Co2FeAl (Fm-3m), Mn substituting for Co, 1 in 16 by DFT (LDA) (remark: doubtful: it includes the strain energy of another functional's geometry) -> energy of substitution 1.22 eV
Y₅Ru₂Ga (Fmmm), Cd at the Ga position, 1 in 4 by GAM (remark: doubtful: it includes the strain energy of another functional's geometry) -> energy of substitution 0.62 eV
Hf₅S₈ (R3̄m), Se at the S position (3-fold site), 1 in 16 by MACE-MPA-0 (machine-learned potential) -> energy of substitution 0.41 eV
Hg3Se2Te (Pmm2), In substituting for Hg (site 4 of 4), 1 in 12 by DFT-r2SCAN (remark: doubtful) -> energy of substitution -0.63 eV
In3Bi3S8 (R-3m), Cd substituting for In (6-fold site), 1 in 6 by DFT-PBEsol -> energy of substitution -0.30 eV
paraguanajuatite (Bi₂Se₃), I at the Se position (3-fold site), 1 in 21 by BEEF-vdW (remark: doubtful: it includes the strain energy of another functional's geometry) -> energy of substitution 0.08 eV
Zn₃V₂O₈ (Cmce), Hf at the vanadium position, 1 in 4 by TM (remark: doubtful: it includes the strain energy of another functional's geometry) -> energy of substitution -0.12 eV
Cs2NbSeCl5 (I4mm), Te substituting for Se, 1 in 4 by PET-OMat-S (machine-learned potential) -> energy of substitution 0.78 eV
L12 Pd₃Sn, As at the Sn position, 1 in 8 by DFT-r2SCAN (remark: doubtful) -> energy of substitution 1.33 eV
Y2Ni3ZnGe4 (P-4m2), In substituting for Zn, 1 in 4 by DFT (LDA) (remark: doubtful: it includes the strain energy of another functional's geometry) -> energy of substitution 0.68 eV
Al₆P₂AsSb₃ (P3m1), Se at the Sb position (site 1 of 3), 1 in 12 by PET-OMat-S (machine-learned potential) -> energy of substitution -0.94 eV
Mg₂ZrRh (F4̄3m), Cd at the Mg position (next to 4 Mg and 4 Zr), 1 in 16 by r2SCAN+SOC -> energy of substitution -0.29 eV